Q: What does r2SCANh give for InGeTe (R-3m)?
A: The calculated bandgap is 0.1 eV.